DFT results

the reaction Mo((CH3)3CN)2(N(CH3)2)2* → Mo((CH3)3CN)2(CH3NCH2)(N(CH3)2)* + H* on Si-terminated tetragonal MoSi2(112) precovered with 4.8 Cl per nm² (slab cell with a surface area of 1.65 nm²) was studied in harmonic transition-state theory on optB88-vdW//rev-vdW-DF2 (remark: the same calculation in rev-vdW-DF2 missed its lab check on clean surfaces' barriers; the surface itself rearranges; the layer rearranges into a higher form than its reference, and a lower one may exist; may be too fast, as any rise to the separated fragments isn't counted), where its base-10 logarithm of the forward reaction rate constant in s⁻¹ at 200 °C equals -4.0, its base-10 logarithm of the forward reaction rate constant in s⁻¹ at 300 °C equals -1.5 and its base-10 logarithm of the forward reaction rate constant in s⁻¹ at 400 °C equals 0.4.
Vacancy-mediated migration of hafnium in niobium trialuminide (NbAl3) in No. 139 (Al-substitutional, in a pair with V_Al, rich limits at Δμi = 0 or zero vacancy formation energy, whichever is reached first, without other compounds) was studied in RPBE on r2SCAN geometries (remark: the same calculation in r2SCAN missed its lab check; an upper bound; diffusion in real samples may be far faster), where its activation energy of diffusion with equilibrium vacancies, Nb-rich equals 2.51 eV and its activation energy of diffusion with equilibrium vacancies, Al-rich equals 3.07 eV.
2 added F at a regular Si-Si bond near the Si4O5N2/Si(001) interface (within non-crystalline Si4O5N2, 0.1 Å from interface no. 2) was studied in r²SCAN (remark: one site in one model; a lower state of another sort isn't counted; not checked against measurements), where its total detachment energy of 2 F to free atoms at unchanged charge state 0 equals 8.96 eV, its E_bind (positive = bound) referenced to 2 F atoms in vacuum, EF = EV of Si equals 8.96 eV, its energy released on binding 2 free F atoms, EF at mid-gap of Si equals 8.96 eV and its E_bind (positive = bound) referenced to 2 F atoms in vacuum, EF = EC of Si equals 8.96 eV.
Within r²SCAN, Ga substituting for Si near the SiO2/GaN interfaces on both polar faces (depth 2.0 Å in a-SiO2 from interface 2 with the N face (000-1) of GaN, site with 1 N and 3 O neighbours) (remark: one site in one model; shallow levels aren't counted) is found to have a stable defect charge at EF − EV = 0, with EV that of GaN of 0.00 e and a q(EF = E_CBM), GaN of -1 e.
The reaction O-H* + AlEt3 → O-AlEt2* + C2H6 (first ligand exchange) on hydroxylated m-ZrO2(-111) with 4.5 bridging OH per nm² (A_cell = 1.33 nm²) was studied in transition-state theory on RPBE//r2SCAN+rVV10 (remark: r2SCAN+rVV10 missed its lab check on barriers), where its base-10 log of the elementary-step rate constant, in s⁻¹, from the adsorbed initial state at 100 °C equals 2.5, its base-10 log of the elementary-step rate constant, in s⁻¹, from the adsorbed initial state at 200 °C equals 4.6, its base-10 log of the elementary-step rate constant, in s⁻¹, from the adsorbed initial state at 300 °C equals 5.9 and its base-10 log of the elementary-step rate constant, in s⁻¹, from the adsorbed initial state at 400 °C equals 6.8.
Within HSE06 at r2SCAN's lattice, the nitrogen-vacancy pair (N_O–V_In) in IGZO (InGaZnO4) in No. 10 (Ga and Zn ordered in rows, charge +1, C1 symmetry, local vibrational mode: the highest of 3 found about its light atoms) (remark: its lab check passed, but had no case like this; the defect has a further local mode, which wasn't calculated) is found to have a harmonic vibrational frequency of 1079 cm-1.
HCO on PF3-precovered Ru(0001) (2.9 PF3/nm²) (slab cell with a surface area of 1.02 nm²) was studied in r2SCAN+rVV10//rev-vdW-DF2 (remark: the same calculation in rev-vdW-DF2 missed its lab check on clean surfaces), where its formation energy E_f with respect to gaseous CH4, H2O and H2 equals 1.24 eV.
An O atom (bonded to 2 In and 2 Zn; 2.73 Å from the defect) at an O vacancy with one H 3.7 Å away (charge -1; as H on metal; the missing O was bonded to 2 In and 2 Zn; the metals nearest to the vacant site are Zn at 1.8 Å, In at 2.0 Å, Zn at 2.3 Å, In at 2.7 Å and In at 3.4 Å) in non-crystalline In–Ga–Zn oxide with [In]:[Ga]:[Zn] = 5:1:6 was studied in r²SCAN (remark: such values missed their lab check; a learned potential made the glass; it may ionize in a larger cell; metals trap two of the electrons, and in HSE06 such forms are almost never as stable as charge +1), where its oxygen-17 quadrupolar coupling C_Q equals -1.82 MHz and its asymmetry parameter η of the electric field gradient tensor equals 0.60.
the reaction Pt(CH2CHCH2)2(g) + SiH3N(CH3)2(g) → PtSi(s) + 2 CH3CHCH2(g) + CH3NCH2(g) + H2(g) was studied in optB88-vdW//rev-vdW-DF2 (remark: this method missed its lab check, putting depositions too far uphill), where its ΔE_elec of reaction equals -1.85 eV, its thermodynamic driving force as ΔG of reaction at 200 °C, each gas at 1 bar equals -3.36 eV, its thermodynamic driving force as ΔG of reaction at 300 °C, each gas at 1 bar equals -3.66 eV and its thermodynamic driving force as ΔG of reaction at 400 °C, each gas at 1 bar equals -3.96 eV.
the insertion reaction RuCl4 + SiH2 → Ru(SiH2Cl)Cl3 in the gas phase was studied in PW6B95-D3(BJ)//ωB97X-D3(BJ) (remark: the same calculation in ωB97M-V missed its lab check on transition metals' reaction enthalpies; a ground state's spin is unsure), where its enthalpy of reaction at 298 K equals -369.2 kJ mol⁻¹.
Within RPBE, diffusion of the Ti self-interstitial along the (011) twin boundary in C54 TiSi2 (with a the shortest axis and c the longest) (remark: not checked against measurements; a path might leave an antisite behind) is found to have a migration barrier in the easiest direction minus the bulk's, plus the segregation energy of -1.34 eV.
A Mo atom (in Cl2MoO; bonded to O and 2 Cl, and to 2 Ir of the surface) of the adsorbed product of the step MoO2Cl2 → MoOCl2* + O* on bare Ir(111) (coverage 0.98 per nm²) was studied in PBEsol ΔSCF on r2SCAN+rVV10 geometries (remark: its lab check passed, but had no case like this; its calibration, in a metal, may not carry over; the product may have lower forms; less sure for a transition metal in a compound), where its Mo 3d5/2 core-level binding energy relative to EF (calibrated against one experimental peak) equals 229.19 eV.
Within r²SCAN, an O atom (bonded to 3 Ga; 3.87 Å from the defect) at interstitial H (charge -1; as a hydroxyl; nearest metals Zn at 2.3 Å, Ga at 2.4 Å, Ga at 2.5 Å, Zn at 2.6 Å and Ga at 3.3 Å) in amorphous Ga-Zn mixed oxide with a molar Ga-to-Zn ratio of 2:1 (remark: not checked against measurements; a learned potential made the glass; it may ionize in a larger cell; metals trap two of the electrons; without the cell's charged background, about 0.2 eV higher per unit of positive charge; with the core hole its sign may differ) is found to have an O 1s binding energy shift in the initial-state approximation, relative to the O mean in the pristine film of 0.54 eV and a defect-induced initial-state shift in the O 1s binding energy of the same atom of 0.00 eV.
Within LAK with a full core hole on r2SCAN geometries, an O atom (of a hydroxyl; neighbours Zn at 2.09 Å (which has 4 O), In at 2.16 Å (6 O), Zn at 2.18 Å (6 O); H at 0.977 Å; 0.98 Å from the defect) at interstitial H (charge +1; as a hydroxyl; nearest metals Zn at 2.4 Å, Zn at 2.6 Å, In at 2.7 Å, In at 2.7 Å and In at 2.8 Å) in non-crystalline In–Ga–Zn oxide with [In]:[Ga]:[Zn] = 2:2:1 (remark: such values missed their lab check; a learned potential made the glass) is found to have an O K-edge XANES onset shift (same atom, with defect minus without) of 2.25 eV and a shift in the center of gravity of the O K-edge absorption relative to the same atom without the defect of 0.72 eV.
The reaction TiCl4 → TiCl3* + Cl* (dissociative adsorption) on Mo(110)-(2×1)-O surface (0.5 ML, threefold hollow sites) (in-plane supercell area 1.12 nm²) was studied in RPBE//r2SCAN+rVV10 (remark: r2SCAN+rVV10 missed its lab check on barriers; a higher saddle may lie on the way; the saddle covers only a later part of the step; the saddle covers only part of the step), where its backward reaction barrier equals 0.18 eV.
Si on La's site next to interstitial H in hexagonal La2O3 in P-3m1 (charge 0, Cs symmetry, local vibrational mode: the highest of 7) was studied in r²SCAN, where its harmonic vibrational frequency equals 1105 cm-1, its vibrational wavenumber in the harmonic approximation using a cell with 70 sites and a single k point equals 1091 cm-1 and its harmonic frequency with the defect's H replaced by D equals 794 cm-1.